{"compound": "thermal ALD of MoSi2 on Si-terminated hexagonal MoSi2(10-11) from MoH2Cp2, then SiH2I2", "system": "doses: 10 Pa for 2 s then 100 Pa for 10 s, with 5 s purges", "method": "a mean-field microkinetic model on RPBE//rev-vdW-DF2 (worse than guessing on published processes)", "remark": "this model missed its lab check; growth from the precursor alone may be false; the model has no sink for the precursor's carbon, so any that stays limits growth; some by-products' volatility is assumed; saturation is unsure, as dense layers rebuild the surface; no growth of MoSi2, with solid C favoured; that may be false, as this functional puts deposition too far uphill", "net Mo growth per cycle (400 °C) [atoms/nm²]": 0.00, "net Si growth per cycle (400 °C) [atoms/nm²]": 0.00}